{"compound": "amorphous HfO2 with 6.7 OH per nm²", "system": "HfCl4 adsorbed on a full inhibitor layer of 1-hexyne (bound by BuCCH + OH* → C6H9* + H2O; 5.0 per nm²), less one molecule per cell,, 1.19 nm² cell, gas at 10 Pa", "method": "transition-state theory on optB88-vdW//r2SCAN+rVV10", "remark": "not checked against measurements; it binds more strongly between the inhibitors; one patch of a glass that a learned potential made; rates may be too high at low temperature; with estimated vibrations", "log10 of the equilibrium fractional coverage by the intact molecule, ignoring reactions (250 °C)": -5.9}